First-principles data

1. (Br3)(AsF6) [P-1]: r2SCAN+rVV10 effective electron mass at 21° to the [11−1] direction 3.8 m_0, effective electron mass at 18° to the [101] direction 5.2 m_0, effective electron mass at 21° to the [1−10] direction 32 m_0
2. NbSe₄V₂ [No. 12]: r2SCAN electron m* at 12° relative to the a–b plane normal 0.94 m_0, electron effective mass me* at 12° from a 2.0 m_0, electron effective mass along b 4.5 m_0
3. C₆H₁₂N₅NaO₅ [No. 2]: r2SCAN+rVV10 electron effective mass at 12° from the normal to the bc plane 4.2 m_0, effective electron mass at 27° to the [01−1] direction 26 m_0, effective electron mass at 10° to the [011] direction 34 m_0
4. ordered Cs₀.₅Na₀.₅HgBr₃ [No. 148]: r2SCAN+rVV10 electron effective mass in the ab plane 0.52 m_0, me*[001] 0.85 m_0
5. AuBa₈Sb₅ [No. 82]: r2SCAN+rVV10 electron effective mass in the ab plane 17 m_0, me*[001] 0.50 m_0
6. BaAg2F6 [C2/c]: r2SCAN electron m* at 25° relative to the a–b plane normal 16 m_0
7. Na₄P₄Sr₃ [No. 71]: r2SCAN electron effective mass along b 0.27 m_0, me*[100] 0.83 m_0, me*[001] 16 m_0
8. perovskite CrO₃Tb: r2SCAN+U me*[100] 1.2 m_0, me*[001] 1.2 m_0, electron effective mass along b 1.6 m_0
9. CoNa₂O₄Pd [No. 10]: r2SCAN+U electron effective mass me* at 3° from a 0.41 m_0, electron effective mass along b 1.6 m_0, electron m* at 3° relative to the a–b plane normal 3.0 m_0
10. C₁₁H₁₃NO₃S [No. 2]: r2SCAN+rVV10 effective electron mass at 11° to the [1−10] direction 5.2 m_0, effective electron mass at 8° to the [110] direction 8.4 m_0, electron m* at 11° relative to the a–b plane normal 24 m_0
11. CoF₈La₂ [No. 12]: r2SCAN+U effective electron mass at 23° to the [10−1] direction 20 m_0, effective electron mass at 18° to the [101] direction 28 m_0, electron effective mass along b 40 m_0
12. GdCuS2 [P21/c]: r2SCAN electron effective mass along b 0.57 m_0, electron m* at 20° relative to the a–b plane normal 0.58 m_0, electron effective mass me* at 20° from a 1.8 m_0
13. InO₄W [No. 65]: r2SCAN+U me*[100] 0.99 m_0, me*[001] 1.4 m_0, electron effective mass along b 3.1 m_0
14. C6H9NO3 [Pca21]: r2SCAN+rVV10 me*[001] 2.9 m_0, electron effective mass along b 26 m_0, me*[100] 33 m_0
15. CaLa₂O₆Sn [No. 148]: r2SCAN electron effective mass in the ab plane 1.1 m_0, me*[001] 0.67 m_0
16. KCuPdS5 [P21/m]: r2SCAN electron effective mass me* at 16° from c 1.4 m_0, electron effective mass along b 2.4 m_0, electron effective mass at 16° from the normal to the bc plane 3.4 m_0